Computed values

FeCoCsF6 [C2/c, no. 15] / PBE+U / computed gap between filled and empty bands at the mesh's k-points, which can be wider than the band gap (0 if under 0.1 eV): 2.03 eV
Co2OF2 [I4/mmm] / PBE+U / computed gap between filled and empty bands at the mesh's k-points, which can be wider than the band gap (0 if under 0.1 eV): 2.45 eV
CoTl2RbO3 [Pmmn, no. 59] / r²SCAN / computed gap between filled and empty bands at the mesh's k-points, which can be wider than the band gap (0 if under 0.1 eV): 1.19 eV
K2VW5O18 [Cmmm] / PBE+U / computed gap between filled and empty bands at the mesh's k-points, which can be wider than the band gap (0 if under 0.1 eV): 0.59 eV
Cr4Sb2O9 [Pbam] / PBE+U / computed gap between filled and empty bands at the mesh's k-points, which can be wider than the band gap (0 if under 0.1 eV): 0.41 eV
SnInNi2 [Pmm2, no. 25] / GGA-PBE / computed gap between filled and empty bands at the mesh's k-points, which can be wider than the band gap (0 if under 0.1 eV): 0.00 eV
Fe2Mg2SiO7 [P-421m, no. 113] / r²SCAN / computed gap between filled and empty bands at the mesh's k-points, which can be wider than the band gap (0 if under 0.1 eV): 2.30 eV
MnCdGeO5 [C2/c, no. 15] / r²SCAN / computed gap between filled and empty bands at the mesh's k-points, which can be wider than the band gap (0 if under 0.1 eV): 1.09 eV
InMn2AsO6 [Cmcm, no. 63] / PBE+U / computed gap between filled and empty bands at the mesh's k-points, which can be wider than the band gap (0 if under 0.1 eV): 0.22 eV
BiMnBO4 [Cmce, no. 64] / r²SCAN / computed gap between filled and empty bands at the mesh's k-points, which can be wider than the band gap (0 if under 0.1 eV): 2.31 eV
Ni2V2O3F9 [C2, no. 5] / PBE+U / computed gap between filled and empty bands at the mesh's k-points, which can be wider than the band gap (0 if under 0.1 eV): 1.01 eV
Sn2CrNaO6 [C2/c, no. 15] / r²SCAN / computed gap between filled and empty bands at the mesh's k-points, which can be wider than the band gap (0 if under 0.1 eV): 1.84 eV